## InGaO3 [No. 8]
DFT (PBE) results
remark: doubtful
m_h* (harmonic average over directions): 4.294 m₀

## AuGaAl [No. 216]
DFT (PBE) results
unit-cell parameter a: 6.106 Å
mass density: 8.570 g/cc
average nearest-neighbor distance: 2.644 Å

## IrAg2CuAl2 [No. 115], under 16 GPa
DFT (PBEsol) results
relative volume variation: -10.22 %

## TiNbRuAl [F-43m]
DFT (PBE) results
unit-cell parameter a: 6.335 Å
mass density: 7.023 g/cc
average nearest-neighbor distance: 2.743 Å
d_min(Ti–first shell): 2.743 Å
maximum first-shell Ti–neighbour separation r_max: 2.743 Å

## BaZr2O5 [C2/m]
DFT (PBE) results
volume per atom: 15.8 Å³ per atom

## WGeSi [No. 63], uniaxial strain ε = +1.6% along [100]
PET-OMAD-S (machine-learned potential) results
volume per atom: 14.3 Å³ per atom

## OsS2 (osmium disulfide) [No. 205], lattice parameters set to FeS2 values
hybrid DFT (HSE06) results
calculated bandgap: 0.77 eV
measured: unstrained OsS2 (Pa-3): optical gap 2.0 eV (298 K)

## Cr2HF [No. 115], under 3 GPa
DFT (PBE) results
remark: not the ground state
calculated bandgap: 0.00 eV